Simulation summary

1. InYO2 (No. 194): v2-sregTM density of states within about 0.2 eV of the Fermi level 0.204 states/eV per atom
2. MoIrSi (No. 74), on the lattice of MoIrAl: r²SCAN+SOC density of states within about 0.2 eV of the Fermi level 0.542 states/eV per atom